{"formula": "Li3AgTe2", "sg": "Ibam, No. 72", "case": "H in an interstitial position", "xc": "the study of a defect (r2SCAN, against HSE06's band edges)", "defect formation energy for a midgap Fermi level, minimized over the allowed atomic chemical potentials [eV]": 2.11, "formation energy of H_i⁺ at the VBM [eV]": 1.08}
{"formula": "Heusler LaAu2In", "sg": "Fm-3m", "xc": "DFT-PBE", "heat of formation [eV atom⁻¹]": -0.7}
{"formula": "sodium metabismuthate", "sg": "Cmcm, No. 63", "case": "gap: HSE06, wavelength: 589, thickness: 500", "xc": "r2SCAN with independent particles and HSE06's gap", "spread of the absorption onset energy E_onset between polarisations [eV]": 0.27, "absorption coefficient at 589 nm [per μm]": 1.06, "photovoltaic efficiency limit for an absorber thickness of 500 nm [%]": 18.2, "ε∞ (IPA)": 4.58}
{"formula": "boron thiophosphate", "sg": "I-4, No. 82", "case": "Be at the B position", "xc": "the study of a defect in DD-RSH-CAM (on r2SCAN+rVV10's structures)", "defect acceptor ionization energy EA − EV from DD-RSH-CAM [eV]": 0.46, "depth of the deepest CTL from the closest band edge (DD-RSH-CAM functional) [eV]": 0.46}
{"formula": "CsInZr2O6 (010) surface", "sg": "Immm, No. 71", "xc": "r2SCAN+rVV10", "ionization energy [eV]": 4.4}
{"formula": "LuCu4Al8", "sg": "I4/mmm", "case": "interstitial H", "xc": "DFT-r2SCAN", "interstitial hydrogen binding energy [eV]": -0.74, "ΔV on adding one H atom [Å³]": 2.7, "ΔM_tot of the cell on adding one H atom [μ_B]": 0.00}
{"formula": "cadmium dichloride", "sg": "P-3m1, No. 164", "xc": "r2SCAN+D4", "heat of formation [eV atom⁻¹]": -1.4, "measured": "CdCl2 (R-3m): formation enthalpy = -391.5 kJ/mol (298 K)"}
{"formula": "SrScB3O7", "sg": "Cmme, No. 67", "xc": "DFT-r2SCAN", "magnetization M [μ_B/atom]": 0.0}